## Pt2GeSi (Pmc2_1), -1% biaxial strain in the (001) plane
DFT-PBEsol results
volume: 15 Å³/atom

## Ge2PBr, two-dimensional (2D) nanosheet, -2% biaxial strain in its plane
DFT-r2SCAN results
hole mass (harmonic mean over directions): 0.231 m_e

## TaWS2Se2 (P3m1)
PBE+D3(BJ) results
density: 8.418 g/cm³
mean distance to the nearest neighbour: 2.480 Å
lattice constant a: 3.290 Å
lattice constant c: 12.35 Å
mean distance from the W site to its 6 nearest neighbours: 2.486 Å

## ScGaN2 (P3m1), on the lattice of AlGaN2
DFT-PBE results
remark: without LO-TO splitting
highest zone-center phonon frequency: 738 cm-1

## 2H-tin disulfide (P-3m1), -1.6% biaxial strain in the (0001) plane
DFT (LDA) results
computed smallest direct gap: 1.760 eV
experimental value: unstrained SnS2 (CdI2 type, P-3m1): smallest direct gap 2.88 eV (single crystal, forbidden direct transitions, optical absorption)

## B20 ruthenium monosilicide, at 3 GPa
DFT-PBE results
lowest optical phonon at the zone centre (negative if imaginary): 160.5 cm⁻¹

## PdCdGa4Bi4 (C222), at 4.5 GPa
PET-OMat-S (machine-learned potential) results
volume: 24 Å³/atom

## Mn3CoNi4 (Cmmm), -1.6% biaxial strain in the (001) plane
DFT-PBE results
largest spin moment on one atom: 3.387 μB
mean in-plane stress, positive in tension: -4.752 GPa

## Pd4GeSn (P-6m2)
DFT-PBEsol results
density of states within about 0.2 eV of the Fermi level: 0.467 states/eV per atom

## CsCl-type LuAu
vdW-DF-cx results
bulk modulus: 123 GPa

## Hf2Ti2VN5 (Imm2)
vdW-DF results
net magnetic moment: 0.1 μB/atom

## Ba2ZrTiO6 (P4/mmm)
DFT-PBEsol results
lattice constant a: 4.106 Å
lattice constant c: 8.141 Å
density: 6.169 g/cm³
mean distance to the nearest neighbour: 2.175 Å
shortest distance from Ba to its first shell of neighbours: 2.832 Å
longest distance from Ba to its first shell of neighbours: 2.951 Å